Simulation summary

PET-OMAD-S (machine-learned potential) gives In5N3P2 [R-3m, no. 166] a ΔE_f of 0.20 eV/atom.